DFT results

Q: What does rev-vdW-DF2//r2SCAN+rVV10 give for the reaction Mo(cht)(CO)3 → C10H7MoO3* + H* (by C-H scission; Mo(cht)(CO)3 = tricarbonyl(cycloheptatriene)molybdenum) at a full inhibitor layer of ethanol (bound by EtOH → C2H5O* + ½ H2; 6.7 per nm²), less one molecule per cell, on bare W(110) (1.48 nm² cell) (remark: not checked against measurements; the inhibitors move aside, over an unknown barrier; the reference layer relaxed to a lower form)?
A: The reaction energy (from the separated reactants to the adsorbed products) is 1.25 eV.

Q: What does r2SCAN+rVV10 give for the reaction HfCp(NMe2)3 → Hf(C5H5)(NMe2)2* + NMe2* (HfCp(NMe2)3 = (cyclopentadienyl)tris(dimethylamido)hafnium) on clean (100) facet of Cu (surface cell area 1.01 nm²) (remark: not checked against measurements)?
A: The reaction energy (from the separated reactants to the adsorbed products, with the surface annealed) is -2.09 eV.

Q: What does HSE06-D3(BJ)//r2SCAN+rVV10 give for the reaction O-H* + Ru(acac)2(CO)2 → O-Ru(acac)(CO)2* + Hacac (Ru(acac)2(CO)2 = bis(acetylacetonato)dicarbonylruthenium) at a full inhibitor layer of acetic acid (bound by AcOH + OH* → C2H3O2* + H2O; 0.7 per nm²) on methyl-functionalized amorphous SiO$_{2}$ (model of SiOCH) with 2.8 Si-CH$_{3}$/nm² and 1.4 OH/nm² (surface cell area 1.45 nm²) (remark: not checked against measurements; from a constrained structure, not a true saddle; one patch of a glass that a learned potential made; the slab may have a lower form; the top may be a constrained point on the way into the layer)?
A: The transition-state energy (relative to the separated reactants) is 0.99 eV and the shift of the transition-state energy by the inhibitor (inhibited less uninhibited surface, each at its best site) is 0.92 eV.

Q: What does transition-state theory on ωB97M-V//r2SCAN+rVV10 give for the reaction [C6H6N]H* + Ru(EtCp)2 → [C6H6N]Ru(EtCp)* + EtCpH (Ru(EtCp)2 = bis(ethylcyclopentadienyl)ruthenium) at a full inhibitor layer of aniline (bound by aniline → aniline*; 3.3 per nm²), less one molecule per cell, on amorphous HfO$_{2}$ surface with 6.7 F atoms per nm² (surface cell area 1.19 nm², p = 10 Pa) (remark: not checked against measurements; an unconfirmed saddle; one patch of a glass that a learned potential made; other bonds change too; the slab has a lower form; with estimated vibrations)?
A: The Arrhenius activation energy of the reaction from the adsorbed state (250 °C) is 3.56 eV, the log10 of the rate constant of the reaction from the adsorbed state in s⁻¹ (250 °C) is -21.0, the log10 of the reverse rate constant in s⁻¹ (250 °C) is 2.1 and the log10 of the reaction probability per collision (250 °C) is -28.5.

Task: estimate the rev-vdW-DF2//r2SCAN+rVV10 result for the reaction butanal → butanal* (bound by its C and its O, with one of the surface's OH pulled off it and onto the C in the product's settled form) on a-Al$_{2}$O$_{3}$ with a surface OH coverage of 7.2 per nm² (surface cell area 1.11 nm²) (remark: r2SCAN+rVV10 missed its lab check on barriers; includes a surface proton's move; one patch of a glass that a learned potential made; the slab has a lower form).
Answer: activation barrier (from the adsorbed state) 1.38 eV

Q: What does r2SCAN+rVV10 give for bis(ethylcyclopentadienyl)ruthenium adsorbed on a full inhibitor layer of (dimethylamino)trimethylsilane (bound by SiMe3(NMe2) + H* → SiC3H9* + C2H7N; 2.7 per nm²), less one molecule per cell, on amorphous MoO$_{3}$ slab with a surface OH density of 4.1 per nm², modeling the native oxide on molybdenum (surface cell area 1.46 nm²) (remark: one patch of a glass that a learned potential made)?
A: The shortest distance from the molecule's H to the surface's O is 2.26 Å, the height of the precursor's Ru above the undisturbed layer's top heavy atom is -1.2 Å and the net Bader charge of the adsorbed molecule is 0.27 e.

Q: What does transition-state theory on r2SCAN+rVV10 give for the reaction [C8H17O3P]H* + HfCl4 → [C8H17O3P]HfCl3* + HCl at a full inhibitor layer of octylphosphonic acid (bound by OctPO3H2 + NH2* → PC8H18O3* + NH3; 4.3 per nm²) on amorphous Si$_{3}$N$_{4}$, surface groups: 4.3 NH$_{2}$/nm² + 4.3 NH/nm² (surface cell area 1.16 nm², p = 10 Pa) (remark: not checked against measurements; a chelated product may be lower; from a constrained structure, not a true saddle; its edge-sharing tetrahedra may be unusually reactive; one patch of a glass that a learned potential made; the slab has a lower form; the top may be a constrained point on the way into the layer; with estimated vibrations)?
A: The log10 of the net rate per site in s⁻¹, ignoring competing reactions (150 °C) is -15.0, the log10 of the net rate per site in s⁻¹, ignoring competing reactions (250 °C) is -12.5 and the log10 of the net rate per site in s⁻¹, ignoring competing reactions (350 °C) is -10.7.

Task: estimate the r2SCAN+rVV10 result for HfCl4 adsorbed on a full inhibitor layer of aniline (bound by aniline → C6H6N* + ½ H2; 4.0 per nm²) on Ru(0001) with a (2×2) overlayer of 0.25 ML O in hcp hollow sites (surface cell area 1.76 nm²).
Answer: shortest distance from the molecule's Hf to an inhibitor's C 3.19 Å, height of the precursor's Hf above the undisturbed layer's top heavy atom 1.9 Å and net Bader charge of the adsorbed molecule -0.03 e